Crystal  Case  Theory  Remark  Result
thermal ALD of TiSi2 on silicon-terminated TiSi2(111) (C54 structure) with TiF4 as the precursor followed by SiH3N(CH3)2 as the co-reactant  doses: 10 Pa for 2 s then 100 Pa for 10 s, with 5 s purges  a mean-field microkinetic model on r²SCAN+rVV10//rev-vdW-DF2 (worse than guessing on published processes)  this model missed its lab check; some by-products' volatility is assumed; saturation is unsure, as dense layers rebuild the surface; no growth of TiSi2, with solid SiC favoured; that may be false, as this functional puts deposition too far uphill  net Si growth per cycle (200 °C) 0.00 atoms/nm²; net Ti growth per cycle (200 °C) 0.00 atoms/nm²
thermal ALD, film: WSi2, starting surface: tetragonal WSi2(112), Si-terminated, pulse sequence: W(C6H6)2, SiH2I2  doses: 10 Pa for 2 s then 100 Pa for 10 s, with 5 s purges  a mean-field microkinetic model on rev-vdW-DF2 (worse than guessing on published processes)  this model missed its lab check; the model has no sink for the precursor's carbon, so any that stays limits growth; some by-products' volatility is assumed; saturation is unsure, as dense layers rebuild the surface; no growth of WSi2, with solid SiC favoured; that may be false, as this functional puts deposition too far uphill  net Si growth per cycle (300 °C) 0.00 atoms/nm²; net W growth per cycle (300 °C) 0.00 atoms/nm²
thermal ALD of TaSi2 on Si-terminated TaSi2(10-12) from TaCl5, then SiHCl3, then H2  doses: 10 Pa for 2 s then 100 Pa for 10 s then 100 Pa for 10 s, with 5 s purges  a mean-field microkinetic model on optB88-vdW//rev-vdW-DF2 (worse than guessing on published processes)  this model missed its lab check; some by-products' volatility is assumed; saturation is unsure, as dense layers rebuild the surface; no growth of TaSi2; that may be false, as this functional puts deposition too far uphill  net Si growth per cycle (200 °C) 0.00 atoms/nm²; net Ta growth per cycle (200 °C) 0.00 atoms/nm²; net Si growth per cycle (300 °C) -0.020 atoms/nm²; net Ta growth per cycle (300 °C) -0.0092 atoms/nm²